Calculated properties

Within DFT (r2SCAN), Zr2HfSc3 (space group Pmmn, no. 59) is found to have a 3d-projected electron count per Sc site in the occupied bands of 1.8, an occupied Sc 3d band center relative to the Fermi level of -1.06 eV, a 5d-projected electron count per Hf site in the occupied bands of 3.1, an occupied Hf 5d band center relative to the Fermi level of -1.29 eV, a 4d-projected electron count per Zr site in the occupied bands of 3.2 and an occupied Zr 4d band center relative to the Fermi level of -1.29 eV. Within r2SCAN+rVV10, Ba2Pd3AuBi4 (space group P-4m2) is found to have a 6s-projected electron count per Bi site in the occupied bands of 1.8, an occupied Bi 6s band center relative to the Fermi level of -11.09 eV, a 6p-projected electron count per Bi site in the occupied bands of 3.7 and an occupied Bi 6p band center relative to the Fermi level of -2.89 eV. Within DFT (r2SCAN), AlAgPdZr (space group F-43m, no. 216) is found to have a 4d-projected electron count per Zr site in the occupied bands of 3.1, an occupied Zr 4d band center relative to the Fermi level of -2.46 eV, a 4d-projected electron count per Pd site in the occupied bands of 9.2, an occupied Pd 4d band center relative to the Fermi level of -3.54 eV, a 4d-projected electron count per Ag site in the occupied bands of 9.7 and an occupied Ag 4d band center relative to the Fermi level of -5.69 eV. Ni2Ce3Si8 (space group Cmmm, no. 65) was studied in DFT (r2SCAN), where its 5d-projected electron count per Ce site in the occupied bands equals 2.4, its occupied Ce 5d band center relative to the Fermi level equals -3.29 eV, its 4f-projected electron count per Ce site in the occupied bands equals 1.2, its occupied Ce 4f band center relative to the Fermi level equals -0.51 eV, its 3d-projected electron count per Ni site in the occupied bands equals 8.9 and its occupied Ni 3d band center relative to the Fermi level equals -2.90 eV. Within r2SCAN+rVV10, La6As2Te3Se (space group C2/m, no. 12) is found to have a 5d-projected electron count per La site in the occupied bands of 2.1, a 4f-projected electron count per La site in the occupied bands of 0.2, an occupied La 4f band center relative to the Fermi level of -2.24 eV, a 4s-projected electron count per As site in the occupied bands of 1.5, an occupied As 4s band center relative to the Fermi level of -10.65 eV and a 4p-projected electron count per As site in the occupied bands of 3.7. ThCs2Br6 (space group P-3m1, no. 164) was studied in r2SCAN+rVV10, where its 5p-projected electron count per Cs site in the occupied bands equals 6.0, its normalized first moment of the occupied Cs 5p projected density of states about the VBM equals -6.52 eV, its 6d-projected electron count per Th site in the occupied bands equals 2.2, its 5f-projected electron count per Th site in the occupied bands equals 0.6, its normalized first moment of the occupied Th 5f projected density of states about the VBM equals -0.75 eV and its 4p-projected electron count per Br site in the occupied bands equals 5.5. Within r2SCAN+rVV10, Ba2CaPo3 (space group P-3m1) is found to have a 5p-projected electron count per Ba site in the occupied bands of 6.0, a normalized first moment of the occupied Ba 5p projected density of states about the VBM of -13.06 eV, a 6p-projected electron count per Po site in the occupied bands of 5.4 and a normalized first moment of the occupied Po 6p projected density of states about the VBM of -1.30 eV. TlLiFr2F6 (space group Fm-3m, no. 225) was studied in DFT (r2SCAN), where its 6s-projected electron count per Tl site in the occupied bands equals 0.7, its normalized first moment of the occupied Tl 6s projected density of states about the VBM equals -4.35 eV, its 6p-projected electron count per Tl site in the occupied bands equals 0.6, its normalized first moment of the occupied Tl 6p projected density of states about the VBM equals -2.59 eV, its 2p-projected electron count per F site in the occupied bands equals 5.7 and its normalized first moment of the occupied F 2p projected density of states about the VBM equals -0.98 eV. Within DFT (r2SCAN), Y2NbRh5Zn2 (space group P4/mbm) is found to have a 4d-projected electron count per Y site in the occupied bands of 2.1, an occupied Y 4d band center relative to the Fermi level of -2.65 eV, a 4d-projected electron count per Nb site in the occupied bands of 4.0, an occupied Nb 4d band center relative to the Fermi level of -2.91 eV, a 4d-projected electron count per Rh site in the occupied bands of 8.5 and an occupied Rh 4d band center relative to the Fermi level of -2.51 eV. Within DFT (r2SCAN), Al2ZnFe5 (space group I4/mmm, no. 139) is found to have a 3d-projected electron count per Fe site in the occupied bands of 6.8, an occupied Fe 3d band center relative to the Fermi level of -2.60 eV, a 3d-projected electron count per Zn site in the occupied bands of 9.9, an occupied Zn 3d band center relative to the Fermi level of -7.58 eV, a 3p-projected electron count per Al site in the occupied bands of 2.7 and an occupied Al 3p band center relative to the Fermi level of -4.01 eV. Mn2Ce2RaO7 (space group I4/mmm, no. 139) was studied in r2SCAN+U, where its 2p-projected electron count per O site in the occupied bands equals 5.0 and its occupied O 2p band center relative to the Fermi level equals -3.96 eV. Ba3Tl4Sb4 (space group Immm) was studied in r2SCAN+rVV10, where its 5p-projected electron count per Ba site in the occupied bands equals 6.0, its occupied Ba 5p band center relative to the Fermi level equals -14.03 eV, its 6s-projected electron count per Tl site in the occupied bands equals 1.7, its occupied Tl 6s band center relative to the Fermi level equals -5.92 eV, its 6p-projected electron count per Tl site in the occupied bands equals 1.7 and its 5s-projected electron count per Sb site in the occupied bands equals 1.7.